Task: estimate the r²SCAN result for Mn2Fe2Rh2AlB2 (Cmmm).
Answer: maximum local magnetic moment 3.47 μB, magnetic polarization J 1.32 T, abs(P(EF)) 83 % and energy gain of the FM state over the most stable alternative spin configuration 18 meV per magnetic atom